Computed values

1. hexagonal Ag7Pd2 [P-62m], Cd atom occupying an Ag lattice site (13-fold site), site fraction 1/21: r2SCAN (remark: doubtful) substitution energy -0.48 eV
2. monoclinic Mg3Pb4S3Se4 [Cm], As atom occupying a Se lattice site (site 4 of 4), site fraction 1/12: N12 (remark: doubtful: it includes the strain energy of another functional's geometry) substitution energy 1.71 eV